Calculated properties

r2SCAN ΔSCF on r2SCAN+rVV10 geometries predicts that a surface As atom (bonded to 3 Ga, and to Zr of the adsorbate; 0.2 Å below the adsorbate-free surface's top heavy atom; one of 2 alike) beside intact adsorbed ZrCl4 on clean GaAs(110) (θ = 0.74 nm⁻²) (remark: its lab check passed, but had no case like this; its calibration, in a metal, may not carry over) has a binding energy Eb of the arsenic 3d5/2 level with respect to the vacuum level of the surface without adsorbates (calibrated to one measured line) of 45.58 eV. TASK on r2SCAN geometries gives bulk AlN (P63mc) in which tin occupies 6.25% of the aluminum positions (impurity density 3.0×10²¹ cm⁻³) (neutral dopants in a periodic supercell, undoped r2SCAN lattice parameters, without SOC) (remark: not checked against measurements) a calculated bandgap of the undoped material of 5.876 eV. RPBE//r2SCAN+rVV10 predicts that the reaction Ti(CF3COO)2* + CF3COOH(g) → Ti(CF3COO)3* + H* (on O) at a top Ti atom (originally bonded to 5 O) on anatase TiO₂(101) without adsorbates (surface unit cell of 1.55 nm²) (remark: not checked against measurements; a state may be metastable) has a reaction energy ΔE for taking up the ligand of 0.35 eV. rev-vdW-DF2 gives atomic Cl adsorbed on Si-terminated TaSi2(10-12) precovered with 5.9 Si per nm² (1.53 nm² cell) (remark: this method missed its lab check on clean surfaces; the search may have missed a lower arrangement of the layer) an adsorbate binding energy (negative = attractive) of -3.43 eV and a ΔE_ads relative to the clean surface (positive = weaker adsorption) of 0.19 eV. r2SCAN molecular dynamics predicts that the recoil ejection of HfF from the surface of rearranged form of amorphous HfO2 with F, then modified (O replaced by 2 F: 0.8 per nm²) (kick along the outward normal to the group HfF as a whole, which has 2 Hf-O and 5 Hf-F bonds to the surface and whose Hf lies 1.77 Å below the highest atom, 1.19 nm² cell at 0 K, one trajectory after a recoil of 16.41 eV, the departing fragment being the kicked atoms with any ligands that hung on them, less any that have broken away) (remark: may be off, as the trajectory didn't conserve energy well; a learned potential made the glass) has a magnetic moment within the departing fragment's atomic spheres at 136.73 fs of 0.00 Bohr magnetons, a magnetic moment within the departing fragment's atomic spheres at 163.44 fs of 0.00 Bohr magnetons, a magnetic moment within the departing fragment's atomic spheres at 189.04 fs of 0.00 Bohr magnetons and a magnetic moment within the departing fragment's atomic spheres at 213.04 fs of 0.00 Bohr magnetons. DD-r2SCAN predicts that a vacancy on the P sublattice (V(P)) in GaP (gallium phosphide) (total spin moment of 1 μB in the -2 charge state and 0 μB in the -3 charge state) (remark: one charge is never the lowest (negative U); the same atoms are lower as another defect) has a charge-state transition level (−2/−3) referenced to the VBM of 2.07 eV and a charge-state transition level (−2/−3) under the CBM of 0.28 eV. DFT-r2SCAN gives a Sc-on-Ni substitution (Sc(Ni)) in Ni₂Si (nickel silicide) (Pnma, no. 62) (most favorable crystallographically distinct site, rich conditions limited only by the pure elements or spontaneous vacancies, no other intermetallics or compounds included) (remark: not checked against measurements) a Sc impurity formation energy in the Ni-rich limit, referenced to bulk Sc of 0.50 eV and a Sc impurity formation energy in the Si-rich limit, referenced to bulk Sc of -0.29 eV. r2SCAN+rVV10 gives a shorted capacitor of polar (Pca21) Hf0.5Zr0.5O2 (111) between Ru(0001) electrodes (6 cation planes thick, ordered alloy, hcp Ru strained to fit the film, abrupt single-domain model, polarization counted from cubic fluorite, with Zn in place of all the outermost cations and 1 O removed for each outermost cation at its top interface, polarized toward the top interface, planes counted from the interface that the polarization points away from) (remark: not checked against measurements) an avg. cation Bader charge, cation plane no. 1 of 2.58 e, an avg. cation Bader charge, cation plane no. 2 of 2.67 e, an avg. cation Bader charge, cation plane no. 3 of 2.68 e, an avg. cation Bader charge, cation plane no. 4 of 2.68 e, an avg. cation Bader charge, cation plane no. 5 of 2.66 e and an avg. cation Bader charge, cation plane no. 6 of 0.90 e.